DFT results

1. PtSSe, two-dimensional (2D) nanosheet, strained +1% along both in-plane axes: PBEsol avg. NN distance r_NN 2.436 Å, thickness t measured between outermost atomic centres 2.483 Å, shortest Pt–neighbor distance in the first coordination shell 2.414 Å, maximum first-shell bond length around platinum 2.480 Å